compound	space group	method	remark	lowest photon energy with direct absorption coefficient α_dir ≥ 1 μm⁻¹ [eV]	calculated absorption threshold measured from the band-gap energy [eV]	lowest photon energy with direct absorption coefficient α_dir ≥ 10 μm⁻¹ [eV]	α_direct at λ = 589 nm [per μm]	maximum theoretical PV efficiency for a 0.5-micrometer-thick absorber (direct absorption only) [%]
Ba2EuBiO6	#2	r2SCAN shifted to the HSE06 gap	-	3.62	0.22	5.12	0.00	0.8
Ba2OSe	#129	r2SCAN+rVV10 shifted to the HSE06 gap	-	3.24	0.21	3.98	0.00	2.4
Cs3CdH5	#140	r2SCAN shifted to the HSE06 gap	-	3.84	0.21	4.86	0.00	0.3
LiMnGaF6	#163	r2SCAN+U shifted to the HSE06 gap	-	6.58	0.97	8.66	0.00	0.0
C8H16HgMnN12S8	#82	r2SCAN+rVV10 shifted to the HSE06 gap	-	4.32	0.44	4.61	0.00	0.0
Sr2FeSbO6	C2/m	r2SCAN+U shifted to the HSE06 gap	-	3.93	0.45	4.13	0.00	0.1
CeBiBr6	C2/m	r2SCAN+rVV10 shifted to the HSE06 gap	-	5.67	1.80	6.32	0.00	0.0
CoTi2O5	#15	r2SCAN+U shifted to the HSE06 gap	-	3.39	0.28	3.81	0.00	1.7
La3IO8	#63	r2SCAN shifted to the HSE06 gap	-	4.87	0.62	5.56	0.00	0.0
Ba2CuAlF9	#4	r2SCAN shifted to the HSE06 gap	-	4.38	0.07	4.39	0.00	0.0
Sr2Ta2O7	#12	r2SCAN shifted to the HSE06 gap	-	6.35	0.22	6.40	0.00	0.0
ScHCl2	#194	r2SCAN+rVV10 shifted to the HSE06 gap	-	4.19	0.03	4.30	0.00	0.0
Rb3Dy2ErS6	#12	r2SCAN+rVV10 shifted to the HSE06 gap	4f levels left out	3.90	0.70	3.96	0.00	0.1
Rb3Dy2HoS6	C2/m	r2SCAN+rVV10 shifted to the HSE06 gap	4f levels left out	3.88	0.68	3.95	0.00	0.1
BaTa2O3(AsO4)2	#166	r2SCAN shifted to the HSE06 gap	-	4.74	0.32	5.49	0.00	0.0
PbHfF6	#67	r2SCAN shifted to the HSE06 gap + SOC	-	6.23	0.18	6.42	0.00	0.0